Relaxed structures from a DFT study of these cases:
- N on Si's site with added H near the interface of SiO2 on Si(001) (model 2)
- N on Si's site near the interface of SiO2 on Si(001) (model 2)

They can include metastable forms and reference structures, such as a clean host or a free molecule. Learned potentials proposed many of the starting structures, and made any amorphous part.

A periodic cell (H7NO84Si166), relaxed in HSE06:
258
Lattice="12.1738 0 0 0 12.1738 0 0.0833 -0.0539 29.9199" pbc="T T T"
H 12.076 8.153 0.084
Si 9.027 6.93 0.238
Si 7.022 10.736 0.566
Si 4.094 5.246 0.685
O 7.816 7.912 0.702
Si 0.915 0.403 0.854
O 8.576 5.557 0.963
Si 10.041 3.004 1.131
O 3.871 6.791 1.099
Si 11.122 7.741 1.125
H 3.507 1.216 1.177
O 2.026 11.424 1.183
Si 4.895 1.742 1.254
Si 12.174 4.094 1.251
Si 10.896 11.634 1.303
O 2.96 9.093 1.918
Si 7.294 8.834 1.971
Si 6.136 0.038 2.241
Si 1.111 2.332 2.326
Si 8.715 4.582 2.271
Si 4.725 3.749 2.386
Si 3.522 7.647 2.443
Si 9.905 1.143 2.518
Si 12.025 6.062 2.497
Si 10.97 9.642 2.5
Si 2.493 10.557 2.487
Si 5.566 8.002 3.537
Si 6.716 4.258 3.566
Si 4.338 11.487 3.641
Si 7.912 0.652 3.666
Si 2.942 3 3.697
Si 1.773 6.674 3.728
Si 9.007 9.181 3.651
Si 11.63 1.808 3.906
Si 10.25 5.453 3.855
Si 0.612 10.217 3.859
Si 6.105 6.119 4.913
Si 3.657 1.157 4.995
Si 7.279 2.462 5.022
Si 4.921 9.711 5.048
Si 8.47 10.986 5.048
Si 2.369 4.832 5.066
Si 9.613 7.345 5.072
Si 10.948 3.648 5.186
Si 1.203 8.426 5.195
Si 0.022 12.1 5.163
Si 4.268 5.472 6.322
Si 1.876 0.557 6.441
Si 5.458 1.809 6.384
Si 9.084 3.025 6.447
Si 7.825 6.696 6.422
Si 3.084 9.092 6.429
Si 6.685 10.355 6.436
Si 10.306 11.533 6.439
Si 0.597 4.268 6.504
Si 11.479 7.883 6.454
Si 4.856 3.652 7.73
Si 6.059 -0.011 7.785
Si 9.691 1.189 7.793
Si 1.226 2.395 7.785
Si 8.468 4.867 7.775
Si 12.122 6.086 7.835
Si 3.659 7.264 7.759
Si 7.257 8.521 7.788
Si 10.92 9.718 7.808
Si 2.469 10.918 7.804
Si 11.552 1.773 9.119
Si 3.046 3.03 9.128
Si 6.659 4.245 9.139
Si 1.817 6.708 9.135
Si 5.439 7.914 9.146
Si 9.087 9.105 9.144
Si 0.61 10.322 9.135
Si 7.869 0.592 9.158
Si 10.285 5.461 9.153
Si 4.264 11.542 9.187
Si 10.893 3.595 10.447
Si 3.646 1.21 10.521
Si 7.214 2.405 10.519
Si 2.424 4.866 10.465
Si 6.084 6.103 10.475
Si 9.713 7.304 10.511
Si 1.223 8.524 10.53
Si 8.493 10.933 10.497
Si 12.171 12.132 10.505
Si 4.827 9.702 10.56
Si 0.556 4.234 11.748
Si 9.077 2.959 11.816
Si 4.267 5.493 11.814
Si 10.345 11.486 11.85
Si 1.835 0.547 11.869
Si 7.884 6.734 11.857
Si 11.548 7.924 11.861
Si 6.666 10.371 11.859
Si 5.396 1.855 11.963
Si 3.009 9.097 11.974
Si 1.196 2.431 13.092
Si 8.447 4.821 13.09
Si 12.137 6.044 13.116
Si 9.675 1.108 13.175
Si 7.349 8.61 13.228
Si 5.997 -0.025 13.261
Si 4.799 3.762 13.297
Si 3.666 7.215 13.275
Si 10.999 9.721 13.301
Si 2.421 10.942 13.349
Si 11.562 1.744 14.394
Si 10.267 5.395 14.396
Si 2.807 3.333 14.542
Si 1.806 6.368 14.529
Si 5.537 7.971 14.543
Si 7.852 0.508 14.57
Si 6.72 4.322 14.589
Si 9.17 9.174 14.676
Si 4.218 11.617 14.741
Si 0.632 10.277 14.755
N 1.943 4.731 15.298
Si 10.923 3.553 15.701
Si 7.381 2.424 15.827
H 4.063 5.636 15.79
Si 9.557 7.131 15.808
Si 3.575 1.477 15.914
Si 6.545 6.306 15.902
Si 12.163 0.111 15.971
Si 1.256 8.253 15.975
Si 4.86 9.659 16.09
Si 8.506 10.988 16.122
O 8.064 6.718 16.463
Si 0.745 4.387 16.55
Si 9.334 2.589 17.139
Si 4.525 6.228 17.082
Si 11.612 7.197 17.093
Si 10.113 0.287 17.183
Si 5.527 2.021 17.162
O 0.24 5.779 17.249
Si 1.79 0.898 17.323
Si 3.293 8.279 17.294
Si 6.763 9.994 17.503
O 5.419 3.4 18.021
O 5.834 0.858 18.245
H 2.231 11.944 18.178
Si 1.541 3.058 18.302
O 9.102 3.368 18.586
Si 4.353 4.463 18.602
O 11.296 7.593 18.635
O 2.96 3.67 18.831
O 10.373 10.044 18.794
O 3.041 8.516 18.906
Si 5.996 11.612 18.978
Si 10.626 11.579 19.261
Si 7.27 8.476 19.368
O 0.488 3.235 19.535
O 6.319 7.146 19.512
O 8.844 8.049 19.505
Si 10.366 8.589 19.479
O 4.565 11.23 19.634
O 12.156 11.773 19.793
O 4.886 4.973 20.039
Si 8.964 3.175 20.189
O 7.048 11.718 20.203
O 8.06 1.883 20.486
Si 2.971 8.301 20.511
O 9.662 11.942 20.515
Si 5.43 6.366 20.642
H 6.943 9.285 20.561
O 2.419 0.014 20.77
O 10.419 2.889 20.81
O 1.484 7.833 20.937
O 11.088 8.786 20.902
Si 8.214 0.349 20.955
Si 12.013 2.935 20.98
O 8.288 4.43 20.962
O 4.135 7.276 21.005
Si 3.695 11.213 20.985
Si 0.838 0.051 21.1
O 3.203 9.707 21.255
O 0.404 1.534 21.529
Si 0.07 7.997 21.712
O 6.359 5.95 21.906
O 11.63 6.526 21.903
O 0.17 4.028 22.103
O 4.586 11.652 22.247
Si 7.383 4.741 22.282
O 0.602 11.238 22.329
H 8.08 0.206 22.406
O 6.62 3.378 22.726
Si 12.002 5.355 22.931
O 0.226 8.795 23.113
Si 0.071 10.347 23.544
O 8.275 5.184 23.564
O 4.997 1.55 23.71
O 1.135 5.814 23.737
Si 4.631 -0.012 23.773
O 10.708 10.777 23.811
O 10.83 5.228 24.015
Si 6.119 2.632 24.073
O 3.186 11.933 24.454
Si 9.431 4.768 24.626
O 5.74 11.393 24.641
O 9.544 3.162 24.784
O 8.217 10.607 24.802
O 7.321 1.863 24.851
O 0.971 10.599 24.869
O 5.456 3.741 25.027
O 3.217 5.233 25.024
O 5.596 6.346 24.956
O 6.319 8.869 24.973
Si 9.726 11.092 25.053
Si 1.634 5.413 25.204
O 9.637 0.529 25.269
Si 6.736 10.375 25.373
Si 8.815 1.907 25.482
Si 4.728 5.088 25.485
Si 2.395 11.023 25.516
O 0.963 3.987 25.626
Si 6.027 7.588 25.891
O 3.277 9.726 25.912
O 9.183 5.469 26.071
O 1.26 6.619 26.222
O 10.32 10.182 26.245
O 2.901 2.487 26.565
O 7.347 7.227 26.747
Si 1.365 2.926 26.789
O 0.444 1.571 26.858
O 4.821 7.898 26.918
O 2.157 11.795 26.912
O 6.667 10.529 27.002
O 8.74 2.212 27.062
O 4.734 5.127 27.1
H 3.6 2.622 27.209
Si 8.258 6.011 27.287
Si 3.713 8.995 27.296
O 12.015 8.509 27.524
Si 1.08 7.431 27.611
Si 11.131 9.882 27.595
Si 0.899 0.244 27.703
O 7.292 4.793 27.768
O 2.417 8.29 27.947
O 12.014 11.213 27.869
O 5.416 2.898 28.109
O 1.135 3.709 28.167
Si 5.757 4.489 28.157
O 5.49 0.274 28.297
O 4.421 10.03 28.333
Si 5.829 10.851 28.379
O 9.279 0.154 28.547
O 9.114 6.571 28.549
Si 8.853 1.714 28.578
O 0.903 6.286 28.759
O 10.009 9.797 28.784
Si 5.842 1.655 29.071
O 1.253 0.74 29.206
O 7.432 1.798 29.333
Si 1.288 4.796 29.328
O 9.841 2.651 29.444
O 5.457 5.119 29.605
Si 9.389 11.089 29.619
O 2.849 4.734 29.801

A periodic cell (H7NO84Si166), relaxed in HSE06:
258
Lattice="12.1738 0 0 0 12.1738 0 0.0833 -0.0539 29.9199" pbc="T T T"
H 12.063 8.182 0.088
Si 9.017 6.966 0.252
Si 7.001 10.763 0.565
Si 4.066 5.269 0.692
O 7.801 7.946 0.707
Si 0.903 0.424 0.834
O 8.559 5.592 0.969
Si 10.014 3.028 1.115
O 3.83 6.814 1.098
Si 11.11 7.773 1.132
H 3.494 1.243 1.172
O 2.011 11.449 1.182
Si 4.881 1.771 1.253
Si 12.145 4.122 1.258
Si 10.88 11.66 1.29
O 2.938 9.123 1.919
Si 7.272 8.868 1.973
Si 6.12 0.068 2.239
Si 1.091 2.356 2.311
Si 8.695 4.608 2.268
Si 4.704 3.777 2.388
Si 3.496 7.676 2.442
Si 9.886 1.169 2.505
Si 12.004 6.093 2.502
Si 10.953 9.677 2.501
Si 2.474 10.588 2.487
Si 5.543 8.034 3.53
Si 6.695 4.293 3.562
Si 8.987 9.22 3.649
Si 4.318 11.521 3.635
Si 7.895 0.686 3.66
Si 2.916 3.03 3.69
Si 1.749 6.709 3.73
Si 11.61 1.84 3.893
Si 10.226 5.486 3.853
Si 0.592 10.255 3.858
Si 6.083 6.155 4.907
Si 3.636 1.191 4.987
Si 7.261 2.498 5.014
Si 4.897 9.745 5.039
Si 8.449 11.025 5.045
Si 2.348 4.865 5.059
Si 9.591 7.383 5.068
Si 10.931 3.681 5.177
Si 1.178 8.465 5.193
Si 12.173 12.139 5.158
Si 4.244 5.511 6.313
Si 1.853 0.6 6.432
Si 5.436 1.85 6.373
Si 9.066 3.065 6.438
Si 7.801 6.739 6.416
Si 3.06 9.136 6.421
Si 6.658 10.396 6.425
Si 10.283 11.578 6.436
Si 0.575 4.31 6.496
Si 11.454 7.928 6.45
Si 4.834 3.693 7.719
Si 3.633 7.306 7.745
Si 6.033 0.032 7.772
Si 9.668 1.234 7.789
Si 1.206 2.439 7.776
Si 8.448 4.909 7.763
Si 12.101 6.131 7.826
Si 7.232 8.568 7.777
Si 10.897 9.767 7.804
Si 2.446 10.963 7.794
Si 7.839 0.637 9.146
Si 11.533 1.822 9.109
Si 3.022 3.08 9.12
Si 6.637 4.287 9.122
Si 10.262 5.512 9.142
Si 1.794 6.759 9.127
Si 5.41 7.962 9.127
Si 9.057 9.162 9.132
Si 0.591 10.373 9.128
Si 4.236 11.599 9.176
Si 10.871 3.646 10.431
Si 6.059 6.149 10.446
Si 12.16 0.015 10.498
Si 3.617 1.264 10.519
Si 7.176 2.445 10.506
Si 2.402 4.919 10.455
Si 9.685 7.362 10.491
Si 1.201 8.577 10.523
Si 4.802 9.757 10.535
Si 8.471 10.988 10.493
Si 0.53 4.298 11.735
Si 9.05 2.992 11.78
Si 4.252 5.546 11.795
Si 7.852 6.787 11.824
Si 11.512 7.992 11.843
Si 6.632 10.427 11.84
Si 10.337 11.541 11.836
Si 1.81 0.62 11.882
Si 5.357 1.917 11.968
Si 2.992 9.17 11.957
Si 8.4 4.854 13.025
Si 1.16 2.514 13.104
Si 12.098 6.113 13.09
Si 9.672 1.163 13.156
Si 3.668 7.288 13.235
Si 7.323 8.662 13.197
Si 5.96 0.025 13.251
Si 4.743 3.829 13.31
Si 10.989 9.787 13.299
Si 2.407 11.008 13.351
Si 10.206 5.405 14.338
Si 11.536 1.822 14.411
Si 7.847 0.528 14.516
Si 1.791 6.489 14.46
Si 5.526 8.03 14.531
Si 2.727 3.456 14.577
Si 6.705 4.359 14.56
Si 9.143 9.215 14.638
Si 0.627 10.348 14.766
Si 4.189 11.698 14.759
N 1.843 4.884 15.287
Si 10.864 3.616 15.736
Si 9.54 7.159 15.719
Si 7.393 2.434 15.76
H 4.058 5.62 15.773
Si 3.547 1.597 15.926
Si 6.544 6.347 15.867
Si 12.163 0.191 15.975
Si 1.263 8.301 15.955
Si 4.847 9.711 16.096
Si 8.481 11.016 16.079
O 8.062 6.764 16.425
Si 0.514 4.845 16.464
Si 11.669 7.031 16.882
Si 5.556 2.094 17.11
Si 4.523 6.242 17.051
Si 10.107 0.251 17.157
Si 9.293 2.547 17.153
Si 1.76 1.061 17.347
Si 3.296 8.291 17.288
Si 6.755 10.077 17.508
O 5.638 3.514 17.916
O 1.038 4.327 17.912
O 5.786 0.935 18.214
H 2.212 12.117 18.208
O 11.421 7.273 18.498
O 8.952 3.198 18.634
Si 4.525 4.482 18.578
O 10.765 9.85 18.589
Si 1.731 3.074 18.661
O 3.276 3.5 18.859
O 3.056 8.489 18.908
Si 5.958 11.709 18.982
Si 10.692 11.384 19.138
O 8.991 8.026 19.228
Si 10.565 8.398 19.278
Si 7.44 8.536 19.287
O 6.442 7.258 19.515
O 4.517 11.335 19.63
O 12.145 11.793 19.754
O 5.067 5.034 19.992
O 1.117 3.014 20.146
Si 9.133 3.088 20.239
O 6.984 11.897 20.212
O 9.591 11.482 20.331
O 10.716 3.077 20.515
Si 3.043 8.289 20.519
H 7.309 9.355 20.513
Si 5.574 6.428 20.619
O 8.538 1.709 20.802
O 11.181 8.541 20.756
O 2.348 0.023 20.854
Si 8.34 0.122 20.971
O 8.404 4.301 21.032
O 4.258 7.31 20.993
O 1.595 7.755 20.999
Si 3.664 11.252 20.993
Si 0.755 12.114 21.139
Si 12.127 2.805 21.228
O 3.239 9.719 21.226
Si 0.122 7.819 21.673
O 0.132 1.292 21.763
O 11.763 6.303 21.827
O 6.512 5.972 21.863
O 0.558 10.946 22.204
O 4.573 11.689 22.245
Si 7.44 4.7 22.284
H 8.228 11.955 22.387
O 0.068 3.787 22.486
O 6.576 3.388 22.698
Si 12.011 5.277 23.035
O 0.106 8.604 23.099
Si 12.203 10.173 23.499
O 8.282 5.122 23.604
Si 4.616 -0.004 23.78
O 4.993 1.557 23.758
O 1.16 5.793 23.778
O 10.698 10.697 23.795
Si 6.137 2.636 24.065
O 10.815 5.362 24.099
O 3.16 11.913 24.433
O 5.724 11.39 24.641
Si 9.448 4.774 24.675
O 7.385 1.878 24.78
O 9.632 3.169 24.809
O 0.982 10.472 24.779
O 8.21 10.625 24.813
O 3.244 5.187 25.04
O 5.595 6.362 24.951
O 6.324 8.876 24.991
Si 9.734 11.075 25.037
O 5.515 3.745 25.051
O 9.681 0.52 25.227
Si 1.668 5.401 25.242
Si 6.729 10.387 25.381
Si 8.864 1.903 25.451
Si 4.762 5.086 25.49
Si 2.363 10.97 25.467
O 0.98 3.987 25.667
Si 6.022 7.594 25.904
O 3.276 9.706 25.897
O 9.166 5.451 26.119
O 1.306 6.62 26.246
O 10.319 10.176 26.241
O 2.873 2.424 26.662
Si 1.346 2.915 26.831
O 7.334 7.221 26.766
O 2.077 11.748 26.848
O 0.411 1.569 26.862
O 4.817 7.904 26.931
O 8.737 2.189 27.034
O 6.658 10.552 27.008
O 4.759 5.15 27.104
H 3.596 2.685 27.238
Si 8.249 6.018 27.324
Si 3.706 9.002 27.297
O 12.008 8.51 27.525
Si 1.082 7.442 27.625
Si 11.112 9.876 27.602
Si 0.872 0.232 27.686
O 7.298 4.8 27.829
O 11.978 11.214 27.891
O 2.409 8.312 27.965
O 5.397 2.923 28.122
O 1.09 3.707 28.198
Si 5.754 4.509 28.183
O 5.462 0.295 28.295
O 4.405 10.052 28.324
Si 5.81 10.874 28.378
O 9.266 0.159 28.539
Si 8.841 1.718 28.559
O 9.114 6.606 28.565
O 0.888 6.3 28.771
O 9.981 9.795 28.783
Si 5.825 1.671 29.071
O 1.261 0.729 29.182
O 7.419 1.807 29.311
Si 1.264 4.809 29.342
O 9.821 2.665 29.427
O 5.435 5.149 29.62
Si 9.372 11.097 29.614
O 2.831 4.743 29.798
